Calculated properties

According to HSE03, the (11-20) facet of Ir-Co-Ni compound IrCo2Ni in P-6m2, hexagonal (3.9 Å film) (remark: doubtful: it includes the strain energy of another functional's geometry) has a surface energy of 2.02 J/m^2.
At the r²SCAN+D3(BJ) level, Se replacing Cl (Se_Cl) in Y2H2ClI3 in P3m1, trigonal (1 in 4) (remark: doubtful: the moment doesn't fit the electron count, so bands are partly filled on this k-mesh) shows a net μ_spin per cell of 0.889 Bohr magnetons and a largest local spin magnetic moment μ_spin of 0.418 Bohr magnetons.
According to PBEsol, the Hf-Co-Pt compound Hf12Co3Pt in Fm-3, cubic has an enthalpy of formation of -0.12 eV/atom.
At the LDA level, YSc2N (yttrium scandium nitride) in R-3m, rhombohedral shows a D(E) averaged from about 0.4 eV below to about 0.4 eV above E_F of 0.986 states/eV per atom.
At the PBEsol level, a neutral Ge vacancy in HfGe3Si2N8 in R3m (28-atom cell, from the pure elements) shows an E_form of 4.25 eV.
According to HSE06, neutral As on the Cr site (As_Cr) in Cu2Cr3AsS8 in R-3m, rhombohedral (28-atom cell) has a net μ_spin per cell of 12.79 Bohr magnetons and a largest local spin magnetic moment μ_spin of 2.820 Bohr magnetons.
At the r²SCAN level, Si substituting for N (site 3 of 3) in alpha-P3N5 in C2/c (1 in 30) shows a computed largest E_g near the Fermi energy of 2.234 eV and a computed HOMO-LUMO energy gap ΔE_HL of 1.406 eV. As measured, P3N5 (amorphous) has an optical gap of 5.1 eV (film, approximate value).
At the PBEsol level, the (10-11) facet of Sc2Hf3N4 (scandium hafnium nitride) in P-3m1, trigonal (5.4 Å film) shows a computed E_gap of 0.00 eV.